{"formula": "Ti4Hf4CN7", "sg": "Amm2", "xc": "DFT (PBEsol)", "lattice constant a [Å]": 4.377, "lattice constant b [Å]": 8.765, "lattice constant c [Å]": 8.767, "density [g/cm³]": 10.03, "mean distance to the nearest neighbour [Å]": 2.153, "shortest distance from Hf to its first shell of neighbours [Å]": 2.161}
{"formula": "Ti₂ZrN₃", "sg": "P3̄m1, trigonal", "case": "-1.5% biaxial strain parallel to (0001)", "xc": "DFT (PBEsol)", "lattice constant a [Å]": 3.017, "lattice constant c [Å]": 7.581, "density [g/cm³]": 6.363, "mean distance to the nearest neighbour [Å]": 2.129, "shortest distance from Zr to its first shell of neighbours [Å]": 2.237, "longest distance from Zr to its first shell of neighbours [Å]": 2.237}
{"formula": "TaZrN₂", "sg": "P3̄m1, trigonal", "xc": "DFT (PBEsol)", "resistivity times mean free path, ρλ (mean over directions) [10⁻¹⁶ Ω m²]": 9.795, "resistivity times mean free path, ρλ (in the basal plane) [10⁻¹⁶ Ω m²]": 7.890, "Poisson's ratio (Hill average)": 0.224, "longitudinal speed of sound in a polycrystal [km/s]": 7.097, "transverse speed of sound in a polycrystal [km/s]": 4.233, "elastic Debye temperature [K]": 620.0}
{"formula": "NiNaKF₄", "sg": "Fmm2, orthorhombic", "case": "-1.5% equibiaxial strain in (001), other strain components zero", "xc": "r2SCAN meta-GGA", "mean electron effective mass [m_e]": 4.89}
{"formula": "Mn₂Al₂Ca₄O₁₁", "sg": "P4/mmm, tetragonal", "xc": "HSEsol", "remark": "not the ground state", "largest spin moment on one atom [μB]": 2.472}
{"formula": "GaTe", "case": "atomically thin sheet", "xc": "DFT (PBE)", "mean distance to the nearest neighbour [Å]": 2.587, "height between the outermost atoms [Å]": 5.022, "lattice constant a [Å]": 4.131, "mean distance from the Te site to its 3 nearest neighbours [Å]": 2.705}
{"formula": "Ta₂CN", "sg": "P3m1, trigonal", "xc": "r2SCAN meta-GGA", "lattice constant a [Å]": 3.251, "lattice constant c [Å]": 5.886, "density [g/cm³]": 11.95, "mean distance to the nearest neighbour [Å]": 2.036, "shortest distance from C to its first shell of neighbours [Å]": 2.039, "longest distance from C to its first shell of neighbours [Å]": 2.074}
{"formula": "MnNa₂O₃", "sg": "C2/m, monoclinic", "xc": "PBE+U", "lattice constant a [Å]": 5.288, "lattice constant b [Å]": 9.165, "lattice constant c [Å]": 5.690, "β of the conventional cell [°]": 108.6}
{"formula": "RhO₂", "case": "atomically thin sheet, +1% in-plane biaxial strain", "xc": "PET-OMat-S (machine-learned potential)", "remark": "without LO-TO splitting", "highest zone-center phonon frequency [cm-1]": 506}
{"formula": "ordered WHfS₃.₅Se₀.₅", "sg": "Pm, monoclinic", "xc": "LAK", "density of states within about 0.4 eV of the Fermi level [states/eV per atom]": 0.458}
{"formula": "HfZn₂GeO₆", "sg": "R3, rhombohedral", "xc": "DFT (PBE)", "mean electron effective mass [m_e]": 0.31}
{"formula": "MnAu2Al", "sg": "Fm-3m", "xc": "DFT-LDA", "density of states within about 0.2 eV of the Fermi level [states/eV per atom]": 0.380, "mean Fermi velocity [10⁵ m/s]": 7.862, "spin polarisation near the Fermi level [%]": -18.73, "largest spin moment on one atom [μB]": 3.417}
{"formula": "ZrSe₂", "case": "atomically thin sheet, +1.5% in-plane uniaxial strain perpendicular to the shortest lattice vector", "xc": "WC", "calculated band gap [eV]": 0.35}
{"formula": "PdRb₂C₂", "sg": "P3̄m1, trigonal", "xc": "rSCAN", "mean electron effective mass [m_e]": 0.45}
{"formula": "Ag7In3", "sg": "P3m1", "xc": "DFT-LDA", "density of states within about 0.2 eV of the Fermi level [states/eV per atom]": 0.316}
{"formula": "ordered VSe₁.₅Te₀.₅", "case": "atomically thin sheet, -2.4% in-plane biaxial strain", "xc": "DFT (PBEsol)", "net magnetic moment [μB/atom]": 0.32}